formula	case	method	remark	result
GaN (gallium(III) nitride)	V<sub>Ga</sub>–Mn<sub>Ga</sub>, charge +1, spin 2, about C1 symmetry	PBEsol on HSE06 geometries	a state with opposed spins is lower; the ground state is unsure	net spin on all the Ga atoms 0.13 electrons; net spin on all the Mn atoms 1.75 electrons; net spin on all the N atoms 2.13 electrons
monoclinic gallia	Sn<sub>Ga</sub>–Li<sub>Ga</sub>, charge 0, spin 1/2, on the Ga site with 6 O at a mean 2.00 Å and the Ga site with 6 O at a mean 2.00 Å, about C1 symmetry	HSE06	-	net spin on all the Ga atoms -0.01 electrons; net spin on all the Li atoms 0.00 electrons; net spin on all the O atoms 1.01 electrons; net spin on all the Sn atoms 0.00 electrons